At the rev-vdW-DF2 level, the AlH3(N(CH3)3) adsorption complex on Al/Rh-terminated RhAl(110) with 3.0 PF3/nm² pre-adsorbed (slab cell with a surface area of 1.01 nm²) shows a smallest bond length between Al of the adsorbate and Rh of the surface of 2.43 Å, a shortest bond between an Al atom of the adsorbate and an Al atom of the surface of 2.61 Å, a smallest bond length between H of the adsorbate and Al of the surface of 1.93 Å, a smallest bond length between H of the adsorbate and Rh of the surface of 1.66 Å, a d(Al–N) in the adsorbate of 2.00 Å and a d(C–N) in the adsorbate of 1.49 Å.

According to DD-PBE0 on HSE06 geometries, Mg on Al's site next to Si on Al's site in θ-Al2O3 (C2/m) (charge -1, spin 1/2, on the Al site with 4 O at a mean 1.77 Å and the Al site with 6 O at a mean 1.93 Å, about C1 symmetry, nucleus: Al with 4 O at 1.77 to 1.82 Å, 2.56 Å from the atom with the most spin) (remark: this charge is never the stable one; the isotropic part lacks core polarization) has an isotropic ²⁷Al HFCC of 129 MHz and a ²⁷Al anisotropic hyperfine constant b (A∥ = a + 2b) of 14.7 MHz.

At the HSE06+rVV10 on r2SCAN+rVV10 geometries level, one Pt adatom on free-standing monolayer 1H-MoS2 with two S vacancies, one per face at the closest possible separation, under 2% biaxial tensile strain (adsorption site, 79-atom periodic sheet) shows a HOMO energy referenced to vacuum at the atom-bearing face of -6.12 eV and a lowest unoccupied molecular orbital (LUMO) energy with respect to the vacuum on the atom's side of the sheet of -4.69 eV.

At the ωB97M-V//r2SCAN+rVV10 level, the ligand transfer F* + SiCl2(CH3)2 → Cl* + SiFCl(CH3)2, which hands Cl to a top Ca atom (originally bonded to 7 F) on (111) facet of CaF2 (1.52 nm² slab cell) (remark: not checked against measurements) shows a binding energy of the reactant on the surface before reaction (negative if bound) of -0.47 eV, a ΔE_rxn (separated reactants → separated products) of -0.66 eV, a reaction energy from the separated reactants to the adsorbed products, before desorption of -1.20 eV and an energy of the desorbed gaseous product relative to its adsorbed state of 0.54 eV.

At the rev-vdW-DF2 level, an ordered monolayer of the phosphonic acid C7H9O3P (R-PO(OH)2 → RPO3H* + H*, R = benzyl, H* on a surface anion) on adsorbate-free anatase TiO2(101) (surface density 2.58 molecules per nm², 1 in each cell) (remark: this kind of calculation missed its lab check; protons moved, so the layer isn't quite the equation's product) shows a molecular layer thickness, taken as the vertical distance from the uncoated surface's top atom to the layer's top atom, H not counted of 5.4 Å.

According to RPBE//rev-vdW-DF2, O adsorbed as a single atom on Rh(111) carrying 1.9 C5H4CH3 fragments/nm² (slab cell with a surface area of 1.57 nm²) (remark: the same calculation in rev-vdW-DF2 missed its lab check on clean surfaces) has a formation energy ΔEf with respect to gaseous H2O and H2 of 0.57 eV.

According to LAK with a full core hole on r2SCAN geometries, an O atom (of a hydroxyl; neighbours In at 2.01 Å (which has 5 O), In at 2.16 Å (6 O), In at 2.49 Å (5 O); H at 1.043 Å; 1.04 Å from the defect) at interstitial H (charge +1; as a hydroxyl; nearest metals In at 2.5 Å, In at 2.6 Å, In at 2.6 Å, In at 2.7 Å and In at 3.2 Å) in amorphous 10:1:1 indium-gallium-zinc oxide (1 eV broadening, energies calibrated against the measured ZnO peak) (remark: such values missed their lab check; a learned potential made the glass) has a photon energy at which the O K-edge absorption cross section first reaches 0.25 Mb of 532.53 eV, a centroid energy of the O K-edge absorption spectrum between 528 and 548 eV of 539.98 eV, an O K-edge XAS peak position (1st of 2 peaks) of 533.8 eV and a position of the 2nd of 2 oxygen K-edge absorption peaks of 541.0 eV.

According to HSE06 ΔSCF on r2SCAN+rVV10 geometries, a surface Zn atom (bonded to O and 2 F, and to N of the adsorbate; 0.1 Å below the adsorbate-free surface's top heavy atom) beside intact adsorbed SiMe3(NMe2) on wurtzite ZnO(10-10) face after fluorination to 11.9 F atoms per nm² (0.75 nm⁻² coverage) (remark: its lab check passed, but had no case like this; the surface is metastable, as it has a lower form; a bond of the surface opens) has a Zn 2p3/2 binding energy shift relative to the substrate peak of 0.61 eV.

According to r2SCAN on HSE06 geometries, Be on Ga's site next to C on O's site in beta-Ga2O3 (C2/m) (charge 0, spin 1/2, on the Ga site with 4 O at a mean 1.84 Å and the O site with 3 Ga at a mean 1.87 Å, about C1 symmetry) (remark: this charge is never the stable one) has a total spin population on the Be atoms of 0.07 electrons, a total spin population on the C atoms of 0.72 electrons, a total spin population on the Ga atoms of 0.04 electrons and a total spin population on the O atoms of 0.17 electrons.

According to ωB97M-V//r2SCAN+rVV10, Sn(NMe2)4 adsorbed on aminated monoclinic HfO2(001), with 3.8 bridging NH2 and 3.8 bridging OH per nm² (coverage 0.95 per nm², intact) (remark: not checked against measurements; the surface is metastable, as it has a lower form; at best metastable, as a reacted form is lower in r2SCAN+rVV10) has an adsorption energy E_ads (negative = exothermic) of -1.40 eV.

According to DFT-r2SCAN, cubic ZnS (F-43m) with Br on 6.25% of the S sites (1.6×10²¹ cm⁻³) (periodic array of neutral dopants, at the undoped r2SCAN lattice, no spin-orbit coupling) (remark: the same calculation in HSE06 missed its lab check) has a BM shift (undoped host, RBA, same electron density n) of 1.323 eV, an optical effective mass of the undoped host in the rigid-band approximation at the same electron concentration of 0.505 m_0 and a bare plasma energy for the same number of electrons in the rigid bands of the undoped host of 2.09 eV.

According to HSE06 (relaxed in HSE06) + transition-state theory with r2SCAN prefactors, interstitial H in amorphous In-Ga-Zn oxide (In:Ga:Zn = 4:2:3) (168-atom sample no. 1) (remark: a learned potential made the glass; the activation energy is too high, to judge by measurements) has a log D0 (base 10, D0 in cm²/s) from the Arrhenius relation D = D0 exp(-Ea/kT), q = +1, 100 to 400 °C of -0.2.

According to LAK on r2SCAN geometries, ZnSe (F-43m) with Br on 3.12% of the Se sites (6.9×10²⁰ cm⁻³) (periodic array of neutral dopants, at the undoped r2SCAN lattice, no spin-orbit coupling) (remark: the same calculation in HSE06 missed its lab check) has a calculated host band gap change from the same number of free electrons alone (jellium countercharge, no dopant atoms) of -0.006 eV.

At the r2SCAN+rVV10 level, the reaction Al(OiPr)* + F* + iPrOH(g) → Al(OiPr)2* + HF(g) at a top Al atom (originally bonded to 6 F) on α-AlF3(01-12) at its sixfold site (1.92 nm² cell) (remark: not checked against measurements; a state may be metastable) shows a reaction energy of the ligand's uptake of 0.44 eV.

At the optB88-vdW//rev-vdW-DF2 level, the reaction Ti(N(CH3)2)2Cl2* → Ti(CH3NCH2)(N(CH3)2)Cl2* + H* on Al-terminated Al3Ti(110) precovered with 17.1 Al per nm² (1.4 nm² cell) (remark: the same calculation in rev-vdW-DF2 missed its lab check on clean surfaces' barriers; it binds differently on the clean surface) shows a TS energy shift, covered minus clean surface, gas-referenced of 0.87 eV.

At the LAK on r2SCAN geometries level, an O atom (neighbours Ga at 1.84 Å (which has 4 O), Ga at 1.86 Å (3 O), Zn at 1.91 Å (4 O); 2.99 Å from the defect) at an O vacancy with one H 3.6 Å away (charge 0; as H on metal; the missing O was bonded to 1 In, 2 Ga and 1 Zn; the metals nearest to the vacant site are Ga at 1.8 Å, Zn at 2.7 Å, Ga at 3.0 Å, Ga at 3.4 Å and Ga at 3.7 Å) in amorphous InGaZnO4 of low density (4.75 g/cm³) (remark: not checked against measurements; a learned potential made the glass; this form is never the stable one in HSE06) shows a ¹⁷O a_iso of -95.0 MHz, a smallest-magnitude principal component of the oxygen-17 hyperfine interaction of -82.0 MHz, a ¹⁷O hyperfine coupling Ayy (intermediate-magnitude principal value) of -83.0 MHz and a principal ¹⁷O hyperfine coupling constant of largest magnitude of -121 MHz.

According to HSE06 ΔSCF, an O atom (bonded to 1 H at 0.97 Å, 1 Ga at 1.85 Å and 1 Zn at 1.94 Å; bonded to the added H; 1.5 Å into the amorphous InGaZnO4 from the interface) at Sn on Ga's site with added H (charge +2; 2.0 Å into the amorphous InGaZnO4 from the interface) in a stack of a-Al2O3/a-InGaZnO4 stack (remark: atoms' shifts narrowly missed their lab check; one small model of the interface; includes a wider rearrangement of the stack) has an O 1s core-level shift (CLS) referenced to the same atom in the defect-free cell of 2.61 eV.

At the DFT-r2SCAN level, Sr-doped, O-deficient Pca2_1 HfO2 with Sr on 3.12% of cation sites and O vacancies on 1.56% (charge-compensating) plus 1.56% (uncompensated) of the O sites (σ = 0, single SQS configuration, Hf31SrO62) (remark: not checked against measurements) shows a VRH bulk modulus of 207 GPa and a shear modulus (Voigt–Reuss–Hill average) of 107 GPa.

According to RPBE on rescaled r2SCAN geometries, a free-standing [2-1-10] NW (diameter 0.45 nm) of hexagonal rhenium (P63/mmc) (3 atoms per period) (remark: not checked against measurements) has an energy per atom relative to the bulk crystal at 0 K of 2.765 eV/atom and an energy relative to bulk, normalised to the nominal surface area (T = 0 K) of 3.34 J/m^2.

At the HSE06 on r2SCAN geometries level, molybdenum replacing silicon at the Frank partial dislocation bordering an inserted extra plane in cubic silicon (Fd-3m) (Burgers vector 1/3⟨111⟩, line along ⟨110⟩, fault plane (111), core structure: 5/7 ring, with every atom fourfold, one defect per 15.4 Å of line) (remark: the same calculation in r2SCAN missed its lab check) shows a segregation energy to the dislocation for charge state 0, sign chosen so that positive means attraction of 1.59 eV.

According to DFT-r2SCAN, the fluorine–yttrium complex (F_O–Y_La) in hexagonal lanthana (+1 charge state, on the 6-fold coordinated O site (O–La = 2.73 Å)) (remark: such values missed their lab check) has an O 1s core-electron binding energy shift ΔCEBE referenced to defect-free bulk (initial-state model, mean of 2 atoms at a distance of 2.2 Å from the defect centre) of 0.08 eV, an O 1s core-electron binding energy shift ΔCEBE referenced to defect-free bulk (initial-state model, mean of 2 atoms at a distance of 2.9 Å from the defect centre) of 0.10 eV, an initial-state chemical shift of the oxygen 1s binding energy for one atom 3.2 Å from the centre of the defect, referenced to the perfect lattice of 0.08 eV, an initial-state chemical shift of the oxygen 1s binding energy for one atom 3.3 Å from the centre of the defect, referenced to the perfect lattice of 0.07 eV, an initial-state chemical shift of the oxygen 1s binding energy for one atom 3.6 Å from the centre of the defect, referenced to the perfect lattice of 0.11 eV and an O 1s core-electron binding energy shift ΔCEBE referenced to defect-free bulk (initial-state model, mean of 2 atoms at a distance of 4.2 Å from the defect centre) of 0.11 eV.

According to DFT-PBEsol, magnesium cluster (n = 5) on a bare MgO(100) substrate (lowest-energy structure found, unreacted with the surface) (remark: the same calculation in r2SCAN+rVV10 missed its lab check; a larger cell may hold a lower, longer shape) has an energy released per atom when isolated adatoms aggregate into the cluster (positive if exothermic) of 0.30 eV, a dissociation energy for loss of one atom as an isolated adatom of 0.37 eV, an E_f/atom, referenced to the bulk metal of 0.95 eV, a cohesive energy per atom of the adsorbed cluster, including its bonding to the surface, vs. free atoms (positive = bound) of 0.77 eV and a fragmentation energy into adsorbed clusters of 3 and 2 atoms of 0.92 eV.

At the PBEsol on HSE06 geometries level, Y on Al's site next to Zr on Al's site in wurtzite AlN (P63mc) (charge 0, spin 1/2, about Cs symmetry, nucleus: Al with 4 N at 1.86 to 1.90 Å, 3.21 Å from the atom with the most spin, mean of 2 alike) (remark: the sign means little, as η is near 1) shows a ²⁷Al nuclear quadrupole coupling constant (NQCC) of 2.04 MHz.

According to RPBE, diffusion of the pair of substitutional Cl and a vacancy on Cu sites along the Σ5 (310)[001] symmetric tilt grain boundary in θ-CuAl2 (remark: not checked against measurements; a path might leave an antisite behind; a lower path may exist) has a migration barrier along [1-30] of 2.18 eV.